Simulation summary

Within DFT (PBEsol), the band of the symmetric C-F stretch of CF bonded to C and two F (mixed with the skeletal bend at C bonded to C and two O; C-C stretch of C bonded to C and two O; one mode per cell) at the reacting site after the step OH* + CF3COOH → O2CCF3* + H2O on hydroxylated (-111) surface of monoclinic HfO₂ with 2.3 terminal OH/nm² and 2.3 bridging OH/nm² (1.3 nm² cell) (remark: such values missed their lab check in r2SCAN+rVV10; the product may have lower forms) is found to have a harm. freq. of 833 cm⁻¹.

Within DFT (PBEsol), the band of the bend of OH bonded to two Zr (the 2nd highest in wavenumber of 3 such; 4 modes per cell) at the reacting site before the step O-H* + HfCl4 → O-HfCl3* + HCl on hydroxyl-covered monoclinic ZrO₂(001) with 7.5 bridged OH groups per nm² (1.1 nm² cell) (remark: such values missed their lab check in r2SCAN+rVV10) is found to have an intensity-weighted average harmonic wavenumber of 648 cm⁻¹.

Within DFT (PBEsol), the band of the umbrella of CH3 bonded to Si (3 modes per cell) at the reacting site after the step SiMe3(NMe2) → SiMe3* + NMe2* on clean p(2×2)-reconstructed Ge(100) surface with asymmetric dimers (1.3 nm² cell) (remark: the product may have lower forms) is found to have an intensity-weighted average harmonic wavenumber of 1194 cm⁻¹.

Within r2SCAN+rVV10, the band of the antisymmetric Ti-O stretch of OH bonded to three Ti (8 modes per cell) on TiN(111) surface with a complete O layer in place of the next N layer and H on a third of the O atoms (0.9 nm² cell) (remark: such values missed their lab check in r2SCAN+rVV10; an idealized termination) is found to have an intensity-weighted average harmonic wavenumber of 351 cm⁻¹ and an ω_harm (D in place of H) of 332 cm⁻¹.

Within r2SCAN+rVV10, the band of the O-H stretch of hydrogen-bonded OH bonded to Si (the highest in wavenumber of 3 such; one mode per cell) at the reacting site after the step O-H* + SiMe3(OEt) → O-SiMe2(OEt)* + CH4 on SiO₂ (amorphous, surface OH: 4.1 nm⁻²) (1.5 nm² cell) (remark: such values missed their lab check in r2SCAN+rVV10; one small patch, and a learned potential made the glass; the product may have lower forms) is found to have a harm. freq. of 3483 cm⁻¹ and an ω_harm (D in place of H) of 2537 cm⁻¹.

A gain peak (mostly the symmetric B-H stretch of BH2 bonded to Si) in the infrared difference spectrum (after less before, reacting groups only, field normal to the surface, 20 cm-1 line width) of the step BH3(g) → BH2* + H* (at two neighbouring top atoms (bare Si and bare Si)) on otherwise H-terminated Si(111) (1.2 nm² cell) was studied in r2SCAN+rVV10 (remark: the product may have lower forms), where its harm. freq. equals 2560 cm⁻¹.

Within DFT (PBEsol), the band of the Si-N stretch of NH2 bonded to Si (mixed with the motion of the slab's own bonds; the lower in wavenumber of 2 such; one mode per cell) at the reacting site after the step Ru(chd)(CO)3 → Ru(chd)(CO)2* + CO (chd = 1,3-cyclohexadiene) on β-Si₃N₄(0001) (NH₂: 6.0 nm⁻², NH: 6.0 nm⁻²) (1.5 nm² cell) (remark: such values missed their lab check in r2SCAN+rVV10; the product may have lower forms) is found to have a harm. freq. of 785 cm⁻¹.

The band of the bend of SH bonded to three Zn (the higher in wavenumber of 2 such; one mode per cell) at the reacting site before the step S-H* + HfCl4 → S-HfCl3* + HCl on zinc-blende ZnS(110) slab bearing two intact H₂S, one SH and one H for every three surface Zn atoms (1.2 nm² cell) was studied in r2SCAN+rVV10, where its harm. freq. equals 603 cm⁻¹ and its ω_harm (D in place of H) equals 437 cm⁻¹.

The band of the antisymmetric C-H stretch of CH3 bonded to C (4 modes per cell) at the reacting site after the step O-AlMe(OiPr)* + H2O → O-Al(OH)(OiPr)* + CH4 (earlier: AlMe2(OiPr) monomer binds at O-H and loses Me as CH4) on amorphous InGaZnO4 with 6.9 OH per nm² (1.2 nm² cell) was studied in DFT (PBEsol) (remark: such values missed their lab check in r2SCAN+rVV10; one small patch, and a learned potential made the glass; the product may have lower forms), where its intensity-weighted average harmonic wavenumber equals 3025 cm⁻¹.

Within r2SCAN+rVV10, the band of the O-H stretch of hydrogen-bonded OH bonded to two Al (the lower in wavenumber of 2 such; one mode per cell) at the reacting site before the step O-H* + O-HfCl3* → (O)2HfCl2* + HCl (earlier: HfCl4 binds at O-H and loses Cl as HCl) on hydroxyl-covered (0001) face of alpha-Al₂O₃ with 15.3 bridged OH groups/nm² (1.4 nm² cell) (remark: such values missed their lab check in r2SCAN+rVV10) is found to have a harm. freq. of 3608 cm⁻¹ and an ω_harm (D in place of H) of 2627 cm⁻¹.

The band of the symmetric Mo-Cl stretch of Cl bonded to three Mo (mixed with the symmetric W-Cl stretch of Cl bonded to Mo and W; one mode per cell) at the reacting site after the step WCl5 → WCl4* + Cl* on bare Mo(110) (1.1 nm² cell) was studied in DFT (PBEsol) (remark: such values missed their lab check in r2SCAN+rVV10; the product may have lower forms), where its harm. freq. equals 303 cm⁻¹.

Within RPBE at r2SCAN's lattice, the Al_Ga–V_Ga complex in wurtzite gallium nitride (space group P6₃mc) (charge -1, C1 symmetry, local vibrational mode: the 3rd highest of 5, in a phonon gap) (remark: its lab check passed, but had no case like this) is found to have a harm. freq. of 388 cm⁻¹.

Within DFT (PBEsol), the band of the Al-N stretch of NH2 bonded to Al and Hf (one mode per cell) at the reacting site after the step N-H* + Hf(NMe2)4 → N-Hf(NMe2)3* + HNMe2 on AlN(10-10) with 1 ML NH₂ atop surface Al and 1 ML H atop surface N (one per site) (0.9 nm² cell) (remark: the product may have lower forms) is found to have a harm. freq. of 665 cm⁻¹.

Within DFT (r2SCAN), Mg on In's site next to P on In's site in zinc-blende InP (space group F-43m) (charge 0, C1 symmetry, local vibrational mode: the 6th highest of 12 found about its light atoms, mostly of atoms other than the defect's P and Mg, in a phonon gap) (remark: its lab check passed, but had no case like this; further local modes may be missing) is found to have a harm. freq. of 266 cm⁻¹ and an ω_harm (²⁶Mg substituted for ²⁴Mg at the defect Mg) of 265 cm⁻¹.

The N_O–Ti_Ga complex in β-gallium oxide (charge 0, at a 3-fold site of O and a 6-fold site of Ga, Cs symmetry, local vibrational mode: the only one, mainly a stretch of Ti-N) was studied in DFT (r2SCAN) (remark: its lab check passed, but had no case like this), where its harm. freq. equals 919 cm⁻¹, its ν̃_harm (¹⁴N → ¹⁵N at the defect's N) equals 894 cm⁻¹ and its harmonic frequency with ⁴⁶Ti substituted for ⁴⁸Ti on one Ti atom 1.79 Å from the defect's N equals 921 cm⁻¹.

Within r2SCAN+rVV10, the band of the O-C stretch of CH2 bonded to O and Ru (mixed with the wag of CH2 bonded to O and Ru; one mode per cell) at the reacting site after the step OMe* → H2C=O* + H* (earlier: OMe is adsorbed alone) on bare Ru(0001) (1.0 nm² cell) (remark: such values missed their lab check in r2SCAN+rVV10; the product may have lower forms) is found to have a harm. freq. of 925 cm⁻¹ and an ω_harm (D in place of H) of 818 cm⁻¹.